{"compound": "CuPt", "space_group": "P4/mmm", "method": "r2SCAN meta-GGA", "remark": "doubtful: the cell and its end members may not have kept one structure", "energy of mixing from Pt and Cu in the Fm-3m structure [meV/atom]": -155.1}
{"compound": "L12 Cu3Pt", "method": "MEAM (force field)", "energy of mixing from Pt and Cu in the Fm-3m structure [meV/atom]": -111.4}